First-principles data

C5H13N3O3 (P-1) / r2SCAN+D3(BJ) / longest distance from C to its first shell of neighbours: 1.315 Å
C$_{2}$N$_{2}$O$_{6}$S$_{2}$ (C2/c), at 4.5 GPa / r2SCAN+D3(BJ) / longest distance from C to its first shell of neighbours: 1.294 Å / change in volume: -15.35 %
C16H2Br2F10N4 (P-1), at 6 GPa / HSE06+D3 / longest distance from C to its first shell of neighbours: 1.535 Å / change in volume: -20.77 %
C$_{2}$H$_{9}$N$_{11}$O$_{8}$ (C2/c) / r2SCAN+D3(BJ) / longest distance from C to its first shell of neighbours: 1.370 Å
C$_{10}$H$_{6}$F$_{6}$N$_{2}$O$_{2}$ (P$\bar{1}$), at 4 GPa / r2SCAN+D3(BJ) / longest distance from C to its first shell of neighbours: 1.403 Å / change in volume: -14.39 %
Ag2CO3 (P21/m), +0.75% uniaxial strain along [100] / r2SCAN / longest distance from C to its first shell of neighbours: 1.301 Å / mean transverse strain: -0.184 %
C$_{14}$H$_{16}$Cl$_{2}$N$_{2}$O$_{6}$ (P$\bar{1}$), -1.2% biaxial strain in the (100) plane / r2SCAN+D3(BJ) / longest distance from C to its first shell of neighbours: 1.516 Å
C$_{14}$H$_{18}$Br$_{2}$At$_{2}$N$_{2}$ (P$\bar{1}$), at 1.5 GPa / r2SCAN / longest distance from C to its first shell of neighbours: 1.485 Å / change in volume: -14.05 %
C$_{4}$N$_{5}$Se$_{3}$ (P$\bar{1}$), -1% biaxial strain in the (001) plane / r2SCAN+D3(BJ) / longest distance from C to its first shell of neighbours: 1.464 Å / strain normal to the (001) plane: 0.513 %
C8H5ClN4 (P-1), -0.5% biaxial strain in the (001) plane / r2SCAN+D3(BJ) / longest distance from C to its first shell of neighbours: 1.472 Å / strain normal to the (001) plane: 0.414 %
C$_{34}$H$_{44}$ (P$\bar{1}$) / HSE06+D3 / longest distance from C to its first shell of neighbours: 1.502 Å
C$_{12}$H$_{4}$P$_{2}$Se$_{2}$ (P$\bar{1}$), at 4 GPa / HSE06+D3 / longest distance from C to its first shell of neighbours: 1.544 Å / change in volume: -22.21 %
C$_{6}$H$_{3}$I$_{3}$ (P2$_{1}$2$_{1}$2$_{1}$) / HSE06+D3 / longest distance from C to its first shell of neighbours: 1.389 Å
C$_{5}$H$_{10}$CdN$_{4}$O$_{4}$S$_{2}$ (P2$_{1}$2$_{1}$2$_{1}$), at 6 GPa / r2SCAN+D3(BJ) / longest distance from C to its first shell of neighbours: 1.322 Å / change in volume: -15.93 %
ordered Si$_{2.5}$Ge$_{0.5}$C$_{2}$ (Imm2), -1% uniaxial strain along [100] / r2SCAN / longest distance from C to its first shell of neighbours: 1.952 Å / mean transverse strain: 0.196 %
C$_{6}$H$_{8}$I$_{4}$Hg$_{2}$N$_{2}$ (P$\bar{1}$), at 8 GPa / r2SCAN+D3(BJ) / longest distance from C to its first shell of neighbours: 1.465 Å / change in volume: -25.28 %
C5H5NO3 (Pnma), at 4 GPa / r2SCAN+D3(BJ) / longest distance from C to its first shell of neighbours: 1.462 Å / change in volume: -14.51 %
C$_{4}$H$_{8}$N$_{10}$O$_{8}$ (P$\bar{1}$), at 1 GPa / r2SCAN+D3(BJ) / longest distance from C to its first shell of neighbours: 1.444 Å / change in volume: -4.342 %
C$_{6}$H$_{8}$N$_{2}$O$_{2}$ (P2$_{1}$/c), at 1 GPa / HSE06+D3 / longest distance from C to its first shell of neighbours: 1.473 Å / change in volume: -6.157 %
C$_{46}$H$_{26}$Br$_{6}$N$_{8}$O$_{12}$ (P$\bar{1}$) / rVV10 / longest distance from C to its first shell of neighbours: 1.562 Å
C$_{6}$H$_{9}$N$_{3}$S$_{2}$ (P2$_{1}$), at 1.5 GPa / rVV10 / longest distance from C to its first shell of neighbours: 1.691 Å / change in volume: -12.92 %
ZrNbCN (Pmma), +1% biaxial strain in the (001) plane / r2SCAN / longest distance from C to its first shell of neighbours: 2.313 Å / strain normal to the (001) plane: -0.554 %
C$_{2}$HgN$_{2}$Se$_{2}$ (C2/m), at 2 GPa / HSE06+D3 / longest distance from C to its first shell of neighbours: 1.164 Å / change in volume: -13.41 %
C5FeSe5 (C2/c), -1% biaxial strain in the (100) plane / r2SCAN+rVV10 / longest distance from C to its first shell of neighbours: 1.786 Å
Ge$_{3}$Si$_{4}$C$_{3}$ (Cm), +0.5% biaxial strain in the (100) plane / r2SCAN / longest distance from C to its first shell of neighbours: 2.063 Å / strain normal to the (100) plane: -0.337 %
C$_{28}$H$_{16}$N$_{2}$ (C2/c), at 6 GPa / HSE06+D3 / longest distance from C to its first shell of neighbours: 1.418 Å / change in volume: -21.68 %
FeY$_{2}$C$_{2}$ (C2/m), -3% biaxial strain in the (001) plane / PBEsol / longest distance from C to its first shell of neighbours: 1.888 Å / strain normal to the (001) plane: 2.048 %
C6F4I2 (P21/c), at 1.5 GPa / HSE06+D3 / longest distance from C to its first shell of neighbours: 1.383 Å / change in volume: -12.27 %
Ti$_{6}$C$_{3}$S$_{2}$ (C2/m), +2% biaxial strain in the (100) plane / r2SCAN / longest distance from C to its first shell of neighbours: 2.185 Å / strain normal to the (100) plane: -1.367 %
C$_{3}$S$_{8}$ (P$\bar{1}$), at 6 GPa / r2SCAN+D3(BJ) / longest distance from C to its first shell of neighbours: 1.716 Å / change in volume: -19.63 %
Nb$_{6}$HfC$_{2}$N$_{5}$ (Imm2), at 12 GPa / r2SCAN / longest distance from C to its first shell of neighbours: 2.210 Å / change in volume: -3.630 %